ωB97M-V//ωB97X-D3(BJ) run on gas-phase dissociative ionization e⁻ + AlCl2(SMe) → AlCl2⁺ + SMe + 2 e⁻ (remark: not checked against measurements) finished: thermochemical threshold energy at 0 K = 11.56 eV
HSE06 hybrid DFT run on hexagonal La₂O₃ in #164, nearest-neighbor Si_La–V_O pair, ground-state structure at each charge state q (remark: not checked against measurements) finished: relaxation volume (charge +2, Fermi level at the valence band top) = 0.4 Å³, relaxation volume (charge +2, Fermi level at the conduction band bottom) = 2.1 Å³
PBE0-D3(BJ) run on the gas-phase reaction SiH2I2 + HF → SiHFI2 + H2 (remark: not checked against measurements; the barrier from the reactants' complex may be much higher) finished: activation enthalpy at 298 K (one step, from separated reactants) = 122.0 kJ/mol, activation entropy at 298 K and 1 bar (one step, from separated reactants) = -128 J/(mol K)
rev-vdW-DF2 run on an adlayer of CO on Si-terminated tetragonal WSi2(112), 1.24 nm² cell (remark: not checked against measurements; the surface itself rearranges; at best metastable in rev-vdW-DF2; lies above a mixture of thinner and denser layers in rev-vdW-DF2) finished: mean adsorption energy per adsorbate (negative if bound) (9.6 per nm²) = -0.67 eV